Computed values

Formula & Theory & Length of the breaking O-H bond in the transition state [Å] & Imaginary frequency of the transition state (magnitude, rigid slab) [cm-1] & net atomic Bader charges summed over the adsorbate in the transition state [e] & Change in forward activation energy on including zero-point energy [eV] \\
\hline
CH2OH(a) → HCHO(a) + H(a) on CoSi(100)-Co/Si & rev-vdW-DF2 & 1.34 & 1177 & -0.71 & -0.22 \\